Calculated properties

TMS-functionalized α-cristobalite SiO2(101) with 2.4 O-TMS and 2.4 OH per nm², F atom (in C2HF3O2; bonded to C; one of 3 alike) of reacted CF3COOH (turned into C3H4F3O2 (with CH3 from the slab, on Si)), adsorbate coverage of 0.61 per nm²
functional: HSE06 ΔSCF on r²SCAN+rVV10 geometries
remark: its lab check passed, but had no case like this; one of several forms of this termination; other products may be lower
core-level F 1s binding energy (from the vacuum level of the adsorbate-free surface, calibrated to one measured line): 693.03 eV

clean C54-TiSi2(001) slab, F atom (bonded to W, and to Ti of the surface; F-W 2.15 Å, F-surface Ti 1.94 Å) of intact adsorbed WF6, adsorbate coverage of 0.64 per nm²
functional: PBEsol ΔSCF on r²SCAN+rVV10 geometries
remark: not checked against measurements; the thin slab distorts; the surface is metastable, as it has a lower form; at best metastable, as a reacted form is lower
core-level F 1s binding-energy shift (relative to F bonded to W in gaseous WF6, after adding the adsorbate-free surface's work function): -4.85 eV

thermal ALD of CoSi2 on Si-terminated CoSi2(111) from Co(EtCp)2, then SiH4, doses: 10 Pa for 2 s then 100 Pa for 10 s, with 5 s purges
functional: a mean-field microkinetic model on RPBE//rev-vdW-DF2 (worse than guessing on published processes)
remark: this model missed its lab check; growth from the precursor alone may be false; the model has no sink for the precursor's carbon, so any that stays limits growth; no growth of CoSi2; that may be false, as this functional puts deposition too far uphill
net Co growth per cycle (200 °C): 0.00 atoms/nm²
net Si growth per cycle (200 °C): 0.00 atoms/nm²
net Co growth per cycle (300 °C): 0.00 atoms/nm²
net Si growth per cycle (300 °C): 0.00 atoms/nm²
net Co growth per cycle (400 °C): 0.00 atoms/nm²
net Si growth per cycle (400 °C): 0.00 atoms/nm²

zinc-blende GeSi (F-43m), Ce on Si's site, with chemical potentials relative to the elements of 0 eV for Ce and 0 eV for Si
functional: r²SCAN with HSE06 band edges
remark: not converged with the cell's size; not checked against measurements
formation energy with Fermi level at valence band top (charge +2): 2.02 eV
formation energy with Fermi level at valence band top (charge +1): 1.44 eV
formation energy with Fermi level at valence band top (charge 0): 2.06 eV
formation energy with Fermi level at valence band top (charge -1): 2.54 eV
formation energy with Fermi level at valence band top (charge -2): 3.99 eV
formation energy with Fermi level in mid gap: 1.98 eV